formula & case & functional & remark & result \\
\hline
the reaction CH3NC* → CH2NC* + H* on Ru(0001) & - & optB88-vdW//rev-vdW-DF2 & the same calculation in rev-vdW-DF2 missed its lab check & activation energy (Ea) relative to the adsorbed reactant state 0.83 eV \\
reaction SiOCH(CH2N(CH3)2)(CH3)* → dmap* + Si* on Ni/Si-terminated NiSi(010) (axes b < a < c) & dmap: 1-dimethylamino-2-propoxide & RPBE//rev-vdW-DF2 & - & activation energy (Ea) relative to the adsorbed reactant state 0.89 eV \\
the reaction PH* → H* + P* on Al/Ni-terminated NiAl(110) & - & r2SCAN+rVV10//rev-vdW-DF2 & the same calculation in rev-vdW-DF2 missed its lab check & activation energy (Ea) relative to the adsorbed reactant state 0.38 eV \\
reaction Ir(MeCp)(cod)* → Ir(cyclo[C(CH2)CHCHCHCH])(cod)* + H* on Ir(211) & cod: 1,5-cyclooctadiene & rev-vdW-DF2 & this method missed its lab check & activation energy (Ea) relative to the adsorbed reactant state 0.50 eV; TS energy vs. gas-phase reactant -3.87 eV \\
the reaction N2H4* → NH2NH* + H* on Mo(110) precovered with 3.6 Br per nm² & 1.12 nm² cell & rev-vdW-DF2 & this method missed its lab check on clean surfaces' barriers & activation energy (Ea) relative to the adsorbed reactant state 0.62 eV; reverse Ea relative to isolated adsorbed products 1.63 eV; change in transition-state energy from the clean surface, with both energies relative to the gas 0.03 eV \\
*CH3CHCH2 → *CH3CHCH + *H over Rh(211) & - & rev-vdW-DF2 & this method missed its lab check & activation energy (Ea) relative to the adsorbed reactant state 0.45 eV; TS energy vs. gas-phase reactant -1.23 eV \\
decomposition of adsorbed Mo(H2O)(NH2) to adsorbed Mo(NH2) and H2O over the Mo/N-terminated (001) surface of β-Mo2N & - & RPBE//rev-vdW-DF2 & the saddle is mainly another motion than the bond's breaking & activation energy (Ea) relative to the adsorbed reactant state 0.77 eV \\
splitting of chemisorbed WOCl into adsorbed WCl and an oxygen adatom on Si-terminated WSi2(112) with the tetragonal structure & - & optB88-vdW//rev-vdW-DF2 & the same calculation in rev-vdW-DF2 missed its lab check; a much lower path may exist & activation energy (Ea) relative to the adsorbed reactant state 1.24 eV \\
the reaction CH3NCH* → CH3N* + CH* on Si-terminated hexagonal MoSi2(10-11) & - & optB88-vdW//rev-vdW-DF2 & the same calculation in rev-vdW-DF2 missed its lab check; the barrier may be too low, as DFT didn't follow the whole path & activation energy (Ea) relative to the adsorbed reactant state 1.08 eV \\
elementary step *SiI3N(C(CH3)(NCH3))(CH3) → *SiI2N(C(CH3)(NCH3))(CH3) + *I over IrSi(011) (Si-terminated, cell with b < a < c) & - & RPBE//rev-vdW-DF2 & a lower, chelated state may have been missed; the reactant is unbound in this method, so this means little & activation energy (Ea) relative to the adsorbed reactant state 0.10 eV \\
dissociation of adsorbed CHC into adsorbed C2 and H on the Co/Si-terminated CoSi2(110) surface & - & RPBE//rev-vdW-DF2 & - & activation energy (Ea) relative to the adsorbed reactant state 1.30 eV \\
the reaction Al(CH3CH(CH2)CH3)2(Cp)* → Al(CH3CH(CH2)CH3)(Cp)* + CH3CH(CH2)CH3* on Al-terminated Al3Ti(110) & - & RPBE//rev-vdW-DF2 & the path may rise further; only an estimate, as no saddle converged; the reactant is unbound in this method, so this means little & activation energy (Ea) relative to the adsorbed reactant state 1.03 eV \\